Calculated properties

a Ge vacancy near the interface of HfO2 on Ge(001), 0.5 Å into the Ge from interface 1, the upper (001) face of Ge against HfO2, at a site bonded to 2 Ge + 2 O by DFT-HSE06 (remark: one site in one model; one charge is only metastable; includes a wider rearrangement of the stack; not converged with the cell's size; this method missed its lab check; includes rebonding) -> ΔQ = (Σ m_i ΔR_i²)^½ between charge states -1 and -2 35.7 amu^½ Å
monoclinic ZrO2 (P21/c), Pd on Zr's site, net spin 2 μB at charge +2 and 1 μB at charge +1, in a metastable form at charge +2 by DD-r²SCAN (remark: the same atoms are lower as another defect) -> ΔQ in the one-dimensional configuration coordinate diagram (+2/+1) 2.66 amu^½ Å, maximum atomic displacement between charge states +2 and +1 0.16 Å
m-HfO2, Mg_Hf-V_O complex, on the O site with 3 Hf neighbours at a mean 2.08 Å, net spin 0 μB at charge 0 and 1 μB at charge -1, in a metastable form at charge 0 by DFT-HSE06 -> ΔQ in the one-dimensional configuration coordinate diagram (0/-1) 3.29 amu^½ Å, maximum atomic displacement between charge states 0 and -1 0.16 Å
missing N atom near the interface of an Al2SiO5 film on GaN(0001), 0.8 Å into the GaN from interface 2, the N face, (000-1), of GaN against Al2SiO5, at a site bonded to 3 Ga + 1 Si by DFT-HSE06 (remark: one site in one model; includes a wider rearrangement of the stack; this method missed its lab check; includes rebonding) -> ΔQ = (Σ m_i ΔR_i²)^½ between charge states +3 and +1 7.9 amu^½ Å
hexagonal La2O3, Cr_La, net spin 5 μB at charge -2 and 4 μB at charge -3 by DFT-r2SCAN (remark: one charge is never the lowest (negative U); the spin is unsure; it has rearranged away from the named sites) -> ΔQ in the one-dimensional configuration coordinate diagram (-2/-3) 8.24 amu^½ Å, maximum atomic displacement between charge states -2 and -3 0.83 Å
wurtzite AlN (P63mc, hexagonal), Al_N, net spin 0 μB at charge +4 and 1 μB at charge +3 by DD-r²SCAN (remark: the same atoms are lower as another defect; one charge is never the lowest (negative U); an unsure charge correction) -> ΔQ in the one-dimensional configuration coordinate diagram (+4/+3) 5.06 amu^½ Å, maximum atomic displacement between charge states +4 and +3 0.74 Å
near-interfacial H_i defect in an a-HfO2/a-In2O3 stack, 3.2 Å into the amorphous In2O3 from interface 1, bonded to 1 O at charge +1, bonded to 1 In at charge -1 by DFT-HSE06 (remark: one site in one model; one charge is only metastable; not converged with the cell's size; this method missed its lab check; includes rebonding) -> ΔQ = (Σ m_i ΔR_i²)^½ between charge states +1 and -1 16.3 amu^½ Å
Ga-for-Si substitution near the interface of a-SiO2 capping a-InGaZnO4 (model 2), 2.8 Å into the amorphous SiO2 from interface 1, at a site bonded to 4 O by DFT-HSE06 (remark: one site in one model; involves a charge at which the stack's own anions bond to each other; this method missed its lab check; includes rebonding) -> ΔQ = (Σ m_i ΔR_i²)^½ between charge states +1 and -1 12.3 amu^½ Å